Calculated properties

| Crystal | Symmetry | Method | Remark | Average electron effective mass [m0] |
|---|---|---|---|---|
| trigonal Rb₂AgIrCl₆ | #164 | DFT-PBEsol | - | 1.19 |
| cubic Ba₂GaTaO₆ | #225 | optB88-vdW | doubtful | 1.25 |
| tetragonal Fr₂MnI₂Cl₄ | #139 | HISS | - | 0.69 |
| NaBaScWO6 | F-43m | DFT-r2SCAN | doubtful | 0.64 |
| Rb2NbSeBr4Cl | I4mm | r²SCAN+D3(BJ)-ATM | doubtful | 1.39 |
| monoclinic Ag₂CdSnSe₃S | #6 | HISS | - | 0.16 |
| orthorhombic YSc₂In₂N₅ | #44 | DFT-r2SCAN | - | 0.85 |
| monoclinic Ag₃In₂GaO₆ | #12 | DFT (LDA) | - | 0.33 |
| GaAlTeSSe | P1 | SCAN+rVV10 | - | 0.32 |
| monoclinic Fr₂Li₂Hg₂Te₃Se | #5 | DFT-r2SCAN | - | 0.14 |
| NaSrScF6 | P312 | DFT-r2SCAN | doubtful | 1.75 |
| monoclinic CsAgH₄N₂ | #6 | DFT-PBEsol | - | 0.46 |
| CaAl2C2 | P-3m1 | DFT-PBEsol | - | 0.38 |
| rhombohedral MgGa₂HfO₆ | #146 | r²SCAN+D3(BJ)-ATM | - | 0.38 |
| tetragonal BeCaSnSiP₄ | #82 | DFT-r2SCAN | - | 0.33 |
| NaRbSe | P4/nmm | DFT-PBEsol | - | 0.25 |
| rhombohedral CaSnTe₂ | #166 | DFT-r2SCAN | - | 0.22 |
| Ba2ZrPdO6 | Fm-3m | optB88-vdW | doubtful | 0.36 |
| rhombohedral BeCd₄S₂Te₃ | #160 | EV93 | - | 0.16 |
| tetragonal AgMn₂TlTe₄ | #121 | MS0 | doubtful | 0.18 |
| tetragonal Cu₂ZnI₄ | #111 | GFN1-xTB (tight binding) | - | 0.25 |
| orthorhombic PbCd₄Te₄Se | #44 | DFT-PBEsol | - | 0.35 |
| H2AlBr5 | P1 | rev-vdW-DF2 | - | 0.40 |
| triclinic Cs₂Ge₂TeSeS₄ | #1 | WC | - | 0.91 |